Calculated properties

1. Zr₄CN₂O (space group P2/m, #10): MACE-MPA-0 (machine-learned potential) Voigt–Reuss–Hill shear modulus 120.6 GPa, isotropic Young's modulus in the Voigt–Reuss–Hill (VRH) scheme 309.3 GPa, isotropic Poisson ratio (VRH) 0.282, longitudinal wave speed c_L in a polycrystal 7.538 km s⁻¹, polycrystalline transverse sound velocity 4.152 km s⁻¹, θ_D from the mean sound velocity 593.8 K
2. TaMoSSe₃ (space group P3m1, #156): HSE12s calculated band gap 0.00 eV
3. WMo2Cr (space group P4mm): DFT (LDA) density of states N(E) averaged over approximately E_F ± 0.4 eV 0.686 states/eV per atom
4. Li₂Sc₂STe₃ (space group C2, #5): DFT-HSE06 effective mass of electrons 0.98 m0